PbGe5 [#44]
functional: SevenNet-0 (machine-learned potential)
volume: 27.3 Å³ per atom

AlBN2 [#8], at 4.5 GPa
functional: optB88-vdW
volume: 8.9 Å³ per atom

Cu2CdSnSTe3 [#8], at 2 GPa
functional: HSE06
volume: 27.0 Å³ per atom

Cs2KRhH6 [#225]
functional: MACE-MPA-0 (machine-learned potential)
volume: 17.2 Å³ per atom

TaRuN2 [#25]
functional: HISS+SOC
volume: 11.1 Å³ per atom

Ca2AlTaO6 [Fm-3m]
functional: SevenNet-0+D3(BJ) (machine-learned potential)
volume: 11.4 Å³ per atom

Ca6SeTeS4 [#5]
functional: r²SCAN+D3(BJ)-ATM
volume: 24.7 Å³ per atom

HgSnAsSb [#24]
functional: PBEsol
remark: doubtful: two programs disagree under PBEsol
volume: 31.1 Å³ per atom

LuScS2O6ClF [Pm]
functional: r2SCAN
volume: 16.3 Å³ per atom

SrBeSbH [#156], +1.5% uniaxial strain along [0001]
functional: PBEsol
volume: 18.7 Å³ per atom

AuInPd2 [#123]
functional: r2SCAN
volume: 16.8 Å³ per atom

Hg6Se5Te [P3m1]
functional: PBEsol
volume: 29.8 Å³ per atom

CuHfP2 [P4/nmm]
functional: r2SCAN
volume: 14.8 Å³ per atom

V6ZnSb [#200]
functional: PBEsol
volume: 13.8 Å³ per atom

PtSi2 [Pnnm]
functional: vdW-DF3-opt2
volume: 16.1 Å³ per atom

MnNi3Ga2 [#164], -0.75% biaxial strain in the (0001) plane
functional: HSE06
remark: doubtful
volume: 12.3 Å³ per atom